Simulation summary

XeF2 on 1 ML Cl-capped Si(111) (one Cl atop each top Si), non-dissociative adsorption, θ = 0.87 nm⁻² by r2SCAN+rVV10 (remark: at best metastable, as a reacted form is lower in r2SCAN+rVV10) -> Q_Bader(adsorbate), net -0.01 e, ΔE_vac on adsorption 0.02 eV
adsorbed IrCl3 on Ir(111) with preadsorbed Zn at 15.5 atoms/nm², periodic surface cell of 1.03 square nanometres by rev-vdW-DF2 (remark: it may split as it lands) -> adsorbate net charge from Bader charge analysis -1.21 e, work function shift upon adsorption 1.14 eV, harmonic ν_max of the adsorbate 326 cm^-1
SiF* on Si-terminated tetragonal WSi2(112) with Cl* preadsorbed at 4.8 nm⁻², periodic surface cell of 1.24 square nanometres by rev-vdW-DF2 -> adsorbate net charge from Bader charge analysis -0.12 e, work function shift upon adsorption 0.03 eV, harmonic ν_max of the adsorbate 838 cm^-1
acetic acid adsorbed on clean Ag(111), non-dissociative adsorption, θ = 0.87 nm⁻² by r2SCAN+rVV10 -> Q_Bader(adsorbate), net -0.03 e, Δφ upon adsorption -0.70 eV